h-BN, B vacancy, at the measured lattice, charge 0, spin 1/2, about C2v symmetry, nucleus: B with 3 N at 1.40 to 1.45 Å, 1.4 Å from the atom with the most spin, mean of 2 alike by HSE (remark: may be spin-contaminated) → quadrupole coupling eQVzz/h of ¹¹B 3.50 MHz, field-gradient asymmetry η 0.17, net spin on the atom (in its Voronoi cell) 0.005 electrons, net s spin on the atom (in its PAW sphere) -0.002 electrons, net p spin on the atom (in its PAW sphere) -0.003 electrons